{"compound": "NdOBr", "space_group": "P4/nmm", "method": "GGA-PBEsol", "net spin moment [Bohr magnetons per atom]": 1.00}
{"compound": "(100)-oriented monoclinic NiCuO2 surface", "space_group": "C2/m, #12", "system": "film thickness 7.2 Å", "method": "r2SCAN+rVV10", "remark": "doubtful", "net spin moment [Bohr magnetons per atom]": 0.25}